First-principles data

* α-cristobalite SiO2(101) with 4.9 single silanols per nm², etch step (*O)SiF3 + COF2(g) → *OCOF + SiF4(g) (COF2 breaking the last Si-O back bond; once the site has reacted with 2 HF), 1.63 nm² cell: HSE06-D3(BJ)//r2SCAN+rVV10 lowest unoccupied energy level of the slab relative to vacuum after the reaction step and removal of any gaseous product -1.40 eV